Calculated properties

Task: estimate the AM05 result for tetragonal Y-Ag-Zn compound Y3AgZn2 (P4/mmm).
Answer: enthalpy of formation -0.34 eV atom⁻¹

Q: What does r2SCAN give for Si6GeCSn4 (C2) (-1.2% biaxial strain in the (001) plane)?
A: The wavenumber of the lowest-lying optical phonon at the Brillouin zone centre (negative if imaginary) is 70.48 cm-1.

Q: What does r2SCAN+rVV10 give for tetragonal Ir-Cu-Zn compound Ir2CuZn (P4mm)?
A: The V/N is 13.3 Å^3/atom.

Q: What does PBEsol give for MgZnC4N4S4 (I-4) (remark: doubtful)?
A: The electron effective mass is 4.80 m_0.

Q: What does PBEsol give for Al5B2P2As5 (R3m)?
A: The enthalpy of formation is -0.18 eV atom⁻¹.

Q: What does PBEsol give for Ba2Ag (P-3m1)?
A: The enthalpy of formation is -0.09 eV atom⁻¹.

Task: estimate the LDA result for cubic Hf-Ir-Co compound HfIrCo4 (F-43m).
Answer: electronic density of states near the Fermi level (within about 0.2 eV) 1.355 states/eV per atom, spin polarisation of the electronic states near the Fermi level -64.23 % and maximum spin magnetic moment on a single atom 1.431 Bohr magnetons

Task: estimate the PBEsol result for monoclinic Ti-Mo-W-Al compound Ti4MoWAl6 (C2/m).
Answer: enthalpy of formation -0.32 eV atom⁻¹

Q: What does TM give for cubic Li-Zr-Ir-Sn compound LiZrIrSn (F-43m)?
A: The enthalpy of formation is -0.83 eV atom⁻¹.

Task: estimate the sX-LDA result for trigonal SnSiSSe3 (P3m1).
Answer: calculated min. direct gap 1.334 eV

Q: What does OFR2 give for tetragonal Ba-Ag-Ga compound BaAgGa3 (I4mm) (+2.4% biaxial strain in the (001) plane) (remark: doubtful)?
A: The electronic density of states near the Fermi level (within about 0.2 eV) is 0.443 states/eV per atom and the E_strain is 7.641 meV atom⁻¹.

Task: estimate the B3LYP result for hexagonal molybdenum vanadium selenide MoVSe4 (P-6m2).
Answer: magnetic moment per atom 0.17 μB per atom

Task: estimate the HSE06 result for tetragonal molybdenum germanide Mo2Ge3 (I4/mmm).
Answer: wavenumber of the lowest-lying optical phonon at the Brillouin zone centre (negative if imaginary) 114.9 cm-1

Task: estimate the PBEsol result for trigonal platinum lead bismuth oxide PtPbBiO6 (P312).
Answer: enthalpy of formation -0.83 eV atom⁻¹

Q: What does PBEsol give for Cu (Im-3m)?
A: The electronic density of states near the Fermi level (within about 0.2 eV) is 0.307 states/eV per atom and the avg. Fermi velocity vF is 10.86 10⁵ m/s.

Task: estimate the PET-OMat-S (machine-learned potential) result for monoclinic Cu2HgSiSTe2Se (Cm) (+3.6% shear strain between [001] and [010]).
Answer: E_strain 2.356 meV atom⁻¹ and shear stress 0.848 GPa